DFT results

gaseous Sb(vinyl)3, name: trivinylantimony
functional: ωB97M-V//ωB97X-D3(BJ)
remark: not checked against measurements
vertical ionization potential: 8.46 eV
adiabatic IP (cation undergoes rearrangement): 6.65 eV

gaseous AlH(NH2), name: amidohydridoaluminium
functional: ωB97M-V//ωB97X-D3(BJ)
remark: not checked against measurements
vertical ionization potential: 7.60 eV
adiabatic ionization energy (AIE): 6.71 eV
vertical first electron affinity: 0.68 eV
adiabatic electron affinity (EA_a): 1.02 eV
vertical detachment energy of the anion: 1.27 eV

gaseous BH(NH3), name: amminehydridoboron
functional: CCSD(T)//ωB97X-D3(BJ)
remark: not checked against measurements; a ground state's spin is unsure; spin-contaminated
vertical ionization potential: 6.54 eV
adiabatic ionization energy (AIE): 6.19 eV

gaseous AlH2(NEt2), name: (diethylamido)dihydridoaluminium
functional: ωB97M-V//ωB97X-D3(BJ)
vertical ionization potential: 8.36 eV

gaseous AsMe2(NHMe), name: dimethyl(methylamino)arsine
functional: PBE0-D3(BJ)//ωB97X-D3(BJ)
remark: not checked against measurements
vertical ionization potential: 8.38 eV
adiabatic ionization energy (AIE): 7.39 eV

gaseous WOS2, name: oxodisulfidotungsten
functional: B2GP-PLYP-D3(BJ)//ωB97X-D3(BJ)
remark: not checked against measurements; spin-contaminated
vertical ionization potential: 9.50 eV
adiabatic IP (cation undergoes rearrangement): 9.51 eV

gaseous IrH2, name: iridium dihydride
functional: r²SCAN-D4//ωB97X-D3(BJ)
remark: not checked against measurements
vertical ionization potential: 8.84 eV
adiabatic ionization energy (AIE): 8.80 eV
vertical first electron affinity: 0.90 eV

gaseous Zn(SH), name: (sulfanyl)zinc
functional: ωB97M-V//ωB97X-D3(BJ)
remark: not checked against measurements
vertical ionization potential: 8.17 eV
adiabatic ionization energy (AIE): 8.11 eV
vertical first electron affinity: 1.56 eV
adiabatic electron affinity (EA_a): 1.76 eV
vertical detachment energy of the anion: 2.01 eV

gaseous Te(SH), name: (sulfanyl)tellurium
functional: CCSD(T)//ωB97X-D3(BJ)
remark: not checked against measurements
vertical ionization potential: 8.52 eV
vertical first electron affinity: 1.88 eV
adiabatic electron affinity (EA_a): 2.04 eV
vertical detachment energy of the anion: 2.04 eV

gaseous TeCl2, name: tellurium dichloride
functional: B2GP-PLYP-D3(BJ)//ωB97X-D3(BJ)
remark: not checked against measurements
vertical ionization potential: 8.79 eV
adiabatic ionization energy (AIE): 8.76 eV
vertical first electron affinity: 0.83 eV
vertical detachment energy of the anion: 3.65 eV

gaseous SiCl2(SH), name: dichloro(sulfanyl)silicon
functional: B2GP-PLYP-D3(BJ)//ωB97X-D3(BJ)
remark: not checked against measurements
vertical ionization potential: 8.55 eV
adiabatic ionization energy (AIE): 7.35 eV
vertical first electron affinity: 1.64 eV
adiabatic electron affinity (EA_a): 2.60 eV
vertical detachment energy of the anion: 3.49 eV

gaseous CuCp(N2), name: (cyclopentadienyl)(dinitrogen)copper
functional: ωB97M-V//ωB97X-D3(BJ)
remark: not checked against measurements
vertical ionization potential: 7.73 eV

gaseous PbH2, name: lead dihydride
functional: ωB97M-V//ωB97X-D3(BJ)
remark: not checked against measurements
vertical ionization potential: 9.00 eV
IE_ad (cation made up of loosely associated fragments): 6.72 eV
vertical first electron affinity: 0.94 eV
adiabatic electron affinity (EA_a): 0.98 eV
vertical detachment energy of the anion: 0.98 eV

gaseous CoOCl2, name: dichlorooxocobalt
functional: CCSD(T)//ωB97X-D3(BJ)
remark: not checked against measurements
vertical ionization potential: 11.60 eV
adiabatic IP (cation undergoes rearrangement): 10.77 eV
vertical first electron affinity: 3.76 eV
adiabatic electron affinity (EA_a): 4.47 eV
vertical detachment energy of the anion: 5.12 eV

gaseous TiF4, name: titanium tetrafluoride
functional: r²SCAN-D4//ωB97X-D3(BJ)
vertical ionization potential: 14.33 eV

gaseous GaMe2(NH3), name: amminedimethylgallium
functional: PBE0-D3(BJ)//ωB97X-D3(BJ)
remark: not checked against measurements
vertical ionization potential: 6.00 eV
adiabatic ionization energy (AIE): 4.89 eV
vertical first electron affinity: 0.10 eV
adiabatic electron affinity (anion is a weakly bound complex of fragments): 0.56 eV
vertical electron detachment energy of the weakly bound anionic fragment complex: 1.39 eV

gaseous CH2FCN, name: fluoroacetonitrile
functional: r²SCAN-D4//ωB97X-D3(BJ)
remark: this method's mean absolute error is over its lab check's limit
vertical ionization potential: 12.31 eV

gaseous Sn(acac)2, name: bis(acetylacetonato)tin
functional: PBE0-D3(BJ)//ωB97X-D3(BJ)
remark: not checked against measurements
vertical ionization potential: 8.17 eV
adiabatic ionization energy (AIE): 7.33 eV
adiabatic electron affinity (EA_a): 0.43 eV
vertical detachment energy of the anion: 1.02 eV

gaseous Zn(CH2tBu)Cl, name: chloro(neopentyl)zinc
functional: r²SCAN-D4//ωB97X-D3(BJ)
remark: this method's mean absolute error is over its lab check's limit
vertical ionization potential: 9.66 eV

gaseous SiCl3(OSiMe3), name: trichloro(trimethylsiloxy)silane
functional: ωB97M-V//ωB97X-D3(BJ)
remark: not checked against measurements
vertical ionization potential: 10.63 eV
adiabatic ionization energy (AIE): 9.60 eV
adiabatic electron affinity (EA_a): 0.33 eV
vertical detachment energy of the anion: 2.60 eV

gaseous Ti(NH2)2(NMe2)2, name: diamidobis(dimethylamido)titanium
functional: r²SCAN-D4//ωB97X-D3(BJ)
remark: not checked against measurements
vertical ionization potential: 7.29 eV
adiabatic ionization energy (AIE): 6.68 eV
adiabatic electron affinity (EA_a): 0.00 eV
vertical detachment energy of the anion: 0.48 eV

gaseous YMe, name: methylyttrium
functional: CCSD(T)//ωB97X-D3(BJ)
remark: not checked against measurements
vertical ionization potential: 6.23 eV
adiabatic ionization energy (AIE): 6.22 eV

gaseous HfMeF3, name: trifluoro(methyl)hafnium
functional: r²SCAN-D4//ωB97X-D3(BJ)
remark: not checked against measurements
vertical ionization potential: 10.75 eV
adiabatic ionization energy (AIE): 9.82 eV
adiabatic electron affinity (EA_a): 0.13 eV
vertical detachment energy of the anion: 1.58 eV

gaseous CuH2, name: copper dihydride
functional: B2GP-PLYP-D3(BJ)//ωB97X-D3(BJ)
remark: not checked against measurements
vertical ionization potential: 9.25 eV
vertical detachment energy of the anion: 3.29 eV